Calculations on TiSn3SSe7 in P3m1 ((0001)-plane biaxial strain: +1.5%) with PBEsol0 yield a calculated band gap E_g of 1.49 eV. With HSE, we obtain for Sb5Ga2P6As in R3m a calculated band gap E_g of 0.00 eV. Calculations on Ta2Co3Cu in R-3m with r²SCAN yield a calculated band gap E_g of 0.00 eV. Calculations on Fe7Co3PdNi3 in P4mm ([001]–[100] shear strain: +1.8%) with GGA-PBEsol yield a calculated band gap E_g of 0.00 eV. Calculations on NiPdSe2 in Pnnm with GGA-PBEsol yield a calculated band gap E_g of 0.00 eV. Measurements on unstrained AgAlSe2 (chalcopyrite, I-42d) find a band gap of 2.55 eV. With HSE, we obtain for chalcopyrite silver aluminium selenide (+1.6% [110] uniaxial strain) a calculated band gap E_g of 2.34 eV. Calculations on ZnIn2SnP4 in Amm2 with r²SCAN0 yield a calculated band gap E_g of 1.51 eV. Calculations on CI3F3Ge in C2/m with HSEsol yield a calculated band gap E_g of 2.58 eV. With HSE, we obtain for Zr3PdNiCuAl3 in P-6 ((11-20)-plane biaxial strain: +0.75%) a calculated band gap E_g of 0.00 eV. Calculations on In5Ga3Se8 in P3m1 (+1% [11-20] uniaxial strain) with PBEsol+D3(BJ) yield a calculated band gap E_g of 0.33 eV. With HSE, we obtain for Cd6SSe4Te in P3m1 a calculated band gap E_g of 0.00 eV. With HSE03, we obtain for In2B2Al3Sb7 in R3m a calculated band gap E_g of 0.00 eV. With HSE, we obtain for Rb2TiClBr5 in I4mm a calculated band gap E_g of 2.74 eV. With GFN1-xTB (tight binding), we obtain for NbW3S7Se in P3m1 (+0.75% biaxial strain in the (0001) plane) a calculated band gap E_g of 0.00 eV. Calculations on PbSnSe2 in P2_1/m (in the PbSnS2 lattice) with GW (G0W0@HSE06) yield a calculated band gap E_g of 0.26 eV. In the lab, BaF2 (cubic fluorite, Fm-3m) at ambient pressure shows a band gap of 11.0 eV. Calculations on Ni2In-type barium fluoride (12 GPa) with HSE yield a calculated band gap E_g of 7.84 eV.